Computed values

Calculations on Ga2SbBi in P-4m2, #115 with DFT (LDA) yield a single-crystal elastic constant C44 of 33.22 GPa, a Poisson's ratio (Hill) of 0.273, a longitudinal sound velocity vl (polycrystalline) of 3.588 km s⁻¹, an aggregate shear-wave velocity VS of 2.005 km s⁻¹ and a Debye temperature (elastic) of 214.5 K.

With PET-OMat-S (machine-learned potential), we obtain for Ti2CrRh in P4/mmm a compression modulus of 165 GPa.

With HSE06+BSE, we obtain for post-perovskite magnesium metagermanate (+2% equibiaxial strain in (100)) a reflectivity at 589 nm of 10.29 % and a refractive index at a wavelength of 589 nm of 1.945. Experiment gives unstrained MgGeO3 (phase not stated) a refractive index of 1.755 (at 589 nm, middle principal value).

Calculations on Fe4CoPdNi2 in I4/mmm, #139 with DFT-r2SCAN (remark: doubtful: it includes the strain energy of another functional's geometry) yield an enthalpy of formation of -0.04 eV/atom.

Calculations on Ca5Ga4Sn in P4/mmm with DFT (LDA) yield a density of states N(E) averaged over approximately EF ± 0.2 eV of 0.437 states/eV per atom.

Calculations on HfRu4Zn2Ge in P4/mmm, #123 with DFT-HSE06 yield a computed energy band gap of 0.00 eV.

With LDA+SOC, we obtain for Ir3Rh3Pt2Al8 in Fmm2, #42 (Fmm2 ordering, 71% unlike pairs) (remark: doubtful: it includes the strain energy of another functional's geometry) a ΔE relative to the Fmm2 ordered structure (57% unlike pairs) of -4.384 meV/atom.

With PET-MAD-S 1.6 (machine-learned potential), we obtain for Ti2Se in P63/mmc an arithmetic mean of the Voigt and Reuss shear moduli of 69.62 GPa, a VRH Young's modulus of 173.4 GPa, a single-crystal elastic constant C11 of 176.7 GPa, a single-crystal elastic constant C12 of 66.28 GPa, a single-crystal elastic constant C13 of 73.25 GPa and a single-crystal elastic constant C33 of 260.3 GPa.

With DFT (LDA), we obtain for CrFe4Rh in F-43m, #216 (+0.75% equibiaxial strain in (001)) (remark: doubtful) an average volume per atom of 11.1 Å³ per atom.

Calculations on Ta4VPd in Amm2 (+2% uniaxial strain along [100]) with DFT-r2SCAN yield a density of states N(E) averaged over approximately EF ± 0.2 eV of 0.883 states/eV per atom, a total energy per atom referenced to zero strain of 3.163 meV/atom and a uniaxial stress (+ tensile, − compressive) of 2.986 GPa.

Calculations on Sc5C in R-3m, #166 with DFT-PBEsol yield a computed energy band gap of 0.00 eV.

Calculations on C2H6Hg in P2_1/c, #14 (at 1 gigapascals) with r2SCAN+D3(BJ) yield a lattice constant a of 3.741 Å, a mass per unit volume of 4.372 g/cm3, a mean nearest-neighbour (NN) spacing of 1.202 Å, a smallest first-neighbour distance of mercury of 2.101 Å, a distance from Hg to its farthest first-shell neighbor of 2.101 Å and a volume change of -8.407 %.

With PET-MAD-S 1.6+D3(BJ) (machine-learned potential), we obtain for ordered InSe0.25S0.75 in Cm, #8 a lowest optical-branch frequency at the BZ center (negative for an imaginary mode) of 41.59 cm-1.

Calculations on ZnPtSn in F-43m with DFT-HSE06 yield a single-crystal elastic constant C44 of 31.03 GPa, a Poisson's ratio (Hill) of 0.398, a longitudinal sound velocity vl (polycrystalline) of 3.783 km s⁻¹, an aggregate shear-wave velocity VS of 1.559 km s⁻¹ and a Debye temperature (elastic) of 194.8 K.

With DFT-PBEsol, we obtain for yttrium monoselenide (YSe) in Pm-3m, #221 (remark: doubtful) a mean nearest-neighbour (NN) spacing of 3.030 Å.

Calculations on SrRuFeP2 in I-4m2 with DFT (LDA) yield a density of states N(E) averaged over approximately EF ± 0.2 eV of 0.438 states/eV per atom.

Calculations on MgMnSn in P4/nmm, #129 (ferromagnetic (110) planes stacked antiferromagnetically) with DFT-r2SCAN yield a density of states N(E) averaged over approximately EF ± 0.4 eV of 0.445 states/eV per atom and a maximum site-projected spin moment of 3.703 μB.

With mBJ, we obtain for ordered TiSi0.5Ge0.5O4 in Pmma, #51 an average electron effective mass of 1.01 m_e.

With DFT-r2SCAN, we obtain for Cu3PS4 in P-43m an arithmetic mean of the Voigt and Reuss shear moduli of 33.50 GPa, a VRH Young's modulus of 89.20 GPa, a single-crystal elastic constant C11 of 116.7 GPa, a single-crystal elastic constant C12 of 73.82 GPa, a single-crystal elastic constant C44 of 45.22 GPa and a Poisson's ratio (Hill) of 0.331.

Calculations on NbOBr3 in Aem2 with HSE06+D3 yield a computed energy band gap of 3.01 eV.

Calculations on Sr2Mg2SiGe in P21/m with vdW-DF-cx (remark: doubtful: it includes the strain energy of another functional's geometry) yield an enthalpy of formation of -0.58 eV/atom.

With r2SCAN+D3(BJ), we obtain for HfSnS3Se in Pm a computed minimum direct band gap of 0.845 eV.

With PET-OMAD-S (machine-learned potential), we obtain for Mg2Zn4Se5Te in Cm a compression modulus of 53 GPa.

Calculations on C34H24Te2 in C2/c, #15 with r2SCAN+D4 yield an average volume per atom of 10.3 Å³ per atom.

Calculations on Nb8Re in I4/mmm, #139 (at 4 gigapascals) with GAM yield an average volume per atom of 17.4 Å³ per atom.

With DFT-r2SCAN, we obtain for In3Te4 in C2/m, #12 (remark: doubtful: it includes the strain energy of another functional's geometry) an enthalpy of formation of -0.36 eV/atom.

With DFT-PBEsol, we obtain for InGaB2As4 in Cm (at 2.5 GPa) a median optical transition energy of 3.596 eV.

With rVV10, we obtain for C20H10I8O4 in P-1 an enthalpy of formation of -0.17 eV/atom.

With vdW-DF-cx, we obtain for Cu2Ag in I4/mmm an average volume per atom of 13.4 Å³ per atom.

Calculations on CsCdSb in P6_3mc, #186 with MACE-MPA-0 (machine-learned potential) yield a compression modulus of 18 GPa.

With RS-DDH, we obtain for Ag2ZrCl6 in R-3, #148 a computed minimum direct band gap of 4.691 eV.

Calculations on Pd5Mg in C2/m, #12 with DFT-r2SCAN yield an average volume per atom of 15.1 Å³ per atom.